| Formula | Space group | Case | Theory | Orientationally averaged κ_ph at T = 300 K from the BTE with HSE06 force constants [W/m·K] | min. principal κ_L (300 K, BTE, HSE06) [W/m·K] | max-to-min anisotropy ratio of the phonon thermal conductivity at 300 K from HSE06 BTE calculations | Mean frequency-normalised phonon linewidth at 300 K from HSE06 Boltzmann transport [%] | Proportion of lattice thermal conductivity due to interband phonon tunnelling at 300 K (Boltzmann transport, HSE06) [%] |
|---|---|---|---|---|---|---|---|---|
| Ba2O16Zr7 | R-3 | temperature: 300 | Boltzmann equation in the hybrid HSE06 | 4.79 | 4.34 | 1.31 | 2.68 | 14.64 |